Calculated properties

We ran r²SCAN+SOC on a Ba-for-Ca substitution (12-fold site) in Ca<sub>3</sub>Zn<sub>2</sub>Ga<sub>9</sub> (space group C2/m) (1 in 6) and found that its density of states N(E) averaged over approximately E<sub>F</sub> ± 0.4 eV is 0.326 states/eV per atom.
We ran PBEsol on Mn substituting for Pt in PtPd2Al (space group I4/mcm) (1 in 8) and found that its density of states N(E) averaged over approximately E<sub>F</sub> ± 0.4 eV is 0.522 states/eV per atom, its spin polarisation near the Fermi level is 2.67 %, its cell spin magnetic moment is 4.45 Bohr magnetons and its maximum local spin moment is 3.860 Bohr magnetons.
When BaPtGa<sub>3</sub> (space group I4mm) is calculated with MS0, the density of states N(E) averaged over approximately E<sub>F</sub> ± 0.4 eV is 0.477 states/eV per atom.
When a neutral La-site vacancy in La<sub>2</sub>Pd<sub>2</sub>In (space group P4/mbm) (30-atom cell) is calculated with PBEsol, the density of states N(E) averaged over approximately E<sub>F</sub> ± 0.4 eV is 0.657 states/eV per atom.
When PdSn<sub>5</sub> (space group Fmmm) is calculated with HSE06, the density of states N(E) averaged over approximately E<sub>F</sub> ± 0.4 eV is 0.397 states/eV per atom.
When Ag substituting for In (6-fold site) in Sr2In (space group P31m) (1 in 9) is calculated with PBEsol, the density of states N(E) averaged over approximately E<sub>F</sub> ± 0.4 eV is 0.949 states/eV per atom.
We ran r²SCAN+SOC on a neutral Sb vacancy in Sr2PtNSb (space group P4/mmm) (30-atom cell) and found that its density of states N(E) averaged over approximately E<sub>F</sub> ± 0.4 eV is 0.260 states/eV per atom.
We ran r²SCAN+rVV10 on a Li-for-Ni substitution (site 1 of 2) in TiCoNi<sub>6</sub> (space group P4/mmm) (1 in 24) and found that its density of states N(E) averaged over approximately E<sub>F</sub> ± 0.4 eV is 0.769 states/eV per atom, its spin polarisation near the Fermi level is -63.78 %, its cell spin magnetic moment is 15.66 Bohr magnetons and its maximum local spin moment is 2.167 Bohr magnetons.
We ran HSE06 on a Pt-for-Pd substitution in MnP-type palladium monosilicide (1 in 16) and found that its density of states N(E) averaged over approximately E<sub>F</sub> ± 0.4 eV is 0.220 states/eV per atom.
We ran r²SCAN on YNiIn (space group P31m) and found that its density of states N(E) averaged over approximately E<sub>F</sub> ± 0.4 eV is 0.681 states/eV per atom.
When Pd3SbO8 (space group R-3m) is calculated with PBEsol, the density of states N(E) averaged over approximately E<sub>F</sub> ± 0.4 eV is 0.513 states/eV per atom.
We ran LDA on Mg<sub>4</sub>RhAg<sub>3</sub> (space group P4/mmm) and found that its density of states N(E) averaged over approximately E<sub>F</sub> ± 0.4 eV is 0.291 states/eV per atom.